First-principles data

When an O vacancy with added N near the interface of amorphous HfO2 on amorphous InGaZn4O7 (2.7 Å into the amorphous InGaZn4O7 from interface 1) is calculated with DFT (r2SCAN) (remark: one site in one model; includes a wider rearrangement of the stack; a lower state of another sort isn't counted; a lower structure may be missing; the passivant doesn't stay bonded at the defect; an unsure charge correction; its depth differs with its charge; not checked against measurements), the nitrogen binding energy (positive when bound, relative to the free atom) for E_F at the top of the valence band of amorphous InGaZn₄O₇ is 6.03 eV and the binding energy of N relative to a free N atom (positive if bound), Fermi level at midgap of amorphous InGaZn₄O₇ is 4.05 eV.

We ran PBEsol on HSE06 geometries on Rh on Zn's site in wurtzite ZnO (space group P63mc) (charge +1, spin 1, about C3v symmetry, nucleus: O with 4 Zn at 1.96 to 1.98 Å, 4.97 Å from the atom with the most spin, mean of 6 alike) and found that its isotropic part of the ¹⁷O hyperfine tensor is -2.56 MHz, its ¹⁷O anisotropic hfi parameter (A∥ − a)/2 is -0.67 MHz, its e²qQ/h for ¹⁷O is -0.24 MHz and its N↑ − N↓ in the atom's Voronoi cell is 0.008 electrons.

When an In atom (bonded to 6 O; 3.28 Å from the defect) at an O vacancy holding two H (charge +2; as one H on metal and a hydroxyl; the missing O was bonded to 4 In; nearest metals In at 2.1 Å, In at 2.1 Å, In at 2.4 Å, In at 2.6 Å and In at 3.5 Å) in amorphous In2O3 is calculated with HSE06 on r²SCAN geometries (remark: such values missed their lab check, which had only other elements; a learned potential made the glass), the ¹¹⁵In NMR quadrupolar coupling parameter C_Q is -146 MHz.

When a He interstitial defect (Heᵢ) in TaN (space group No. 189) (helium pressure of 1 bar, provided no compound is formed) is calculated with PBEsol on rescaled r²SCAN geometries (remark: not checked against measurements), the log10 of the helium solubility (atoms per host atom) at 100 °C is -72.4, the log10 of the helium solubility (atoms per host atom) at 400 °C is -43.0 and the log10 of the helium solubility (atoms per host atom) at 800 °C is -29.3.

When CH2CH2NCH2 adsorbed on Al-terminated Ni2Al3(10-11) is calculated with rev-vdW-DF2 (remark: this method missed its lab check), the E_f [CH₄(g)/NH₃(g)/H₂(g) reference] is 1.65 eV.

We ran r²SCAN + harmonic transition-state theory on an excess fluorine atom in a-Ta₅₀C₂₅N₂₅ (avg. over cells, w/o tunneling) (remark: not checked against measurements; a site's energy may be too low, if the glass itself settled; a most stable site has a host atom moved to another place, and a lower one may have been missed; an unconverged hop may be higher; the glass itself settled at a site, which makes this unsure; for H in metallic glasses such barriers are mostly above the measured ones; a learned potential made the glass; may be off by several orders of magnitude) and found that its decadic logarithm of the 25 °C diffusion constant in m²/s is -53.6, its decadic logarithm of the 100 °C diffusion constant in m²/s is -44.2 and its decadic logarithm of the 400 °C diffusion constant in m²/s is -27.6.

We ran DFT (r2SCAN) on a Ga atom (bonded to 4 O at 1.81 to 1.92 Å) in amorphous indium-gallium oxide (2:1 In:Ga) (pristine, quenched model 3) (remark: such values missed their lab check; a learned potential made the glass) and found that its ⁷¹Ga quadrupole coupling C_Q (eQV_zz/h) is 18.6 MHz and its η (EFG) is 0.57.

We ran r²SCAN+rVV10 on monoclinic (P21/c) Hf0.25Zr0.75O2 with Si on 6.25% of the cation sites (stress-free, one quasi-random Zr23Hf7Si2O64 cell) and found that its monoclinic angle is 100.1 ° and its volume per cation is 34.91 Å3.